Calculated properties

* SnWO5 (Pmc21): DFT-r2SCAN (remark: doubtful) harmonic average of the effective mass of holes over crystal directions 3.608 m_0
* tetragonal lanthanum orthovanadate (I4_1/amd, #141), (100) biaxial strain, ε = +2%: DFT-PBEsol (remark: doubtful) harmonic average of the effective mass of holes over crystal directions 1.460 m_0